Computed values

| Crystal | Symmetry | Theory | Remark | Formation energy [eV/atom] |
|---|---|---|---|---|
| cubic TlNaFr2F6 | Fm-3m, #225 | DFT-PBEsol | - | -2.44 |
| CuAlSnTe4 | I-4 | AM05 | - | -0.16 |
| trigonal In6P3As2Sb | P3m1, #156 | LAK | doubtful: it includes the strain energy of another functional's geometry | -0.39 |
| tetragonal Ag4PtPdY6 | I4/mmm, #139 | DFT (r2SCAN) | - | -0.60 |